First-principles data

We ran r2SCAN on Ca3Y3Sn4 (#38) and found that its electrons per atom (filled shells, Y 4d) is 2.1, its band centre from the Fermi level (filled shells, Y 4d) is -1.46 eV, its electrons per atom (filled shells, Sn 5s) is 1.5, its band centre from the Fermi level (filled shells, Sn 5s) is -7.38 eV, its electrons per atom (filled shells, Sn 5p) is 3.5 and its band centre from the Fermi level (filled shells, Sn 5p) is -2.03 eV.

When Hf2RhGe2 (#127) is calculated with r2SCAN, the absorption of a small sphere in water (400 to 700 nm) is 11 μm²/μm³ and the absorption of a small sphere in water (700 to 1350 nm) is 3.8 μm²/μm³.

When Y2TiIr3 (#194) is calculated with r2SCAN (remark: metallic, and in good metals electrons carry most of the heat), the bulk over shear modulus is 2.88, the longitudinal sound speed is 4.57 km/s, the transverse sound speed is 2.23 km/s, the mean sound speed is 2.50 km/s, the Debye temperature is 283 K and the minimum lattice thermal conductivity is 0.72 W/(m K).

When KNi2S3 (#166) is calculated with r2SCAN, the energy above hull is 13 meV/atom, the cohesive energy is 3.92 eV/atom and the density is 3.45 g/cm³.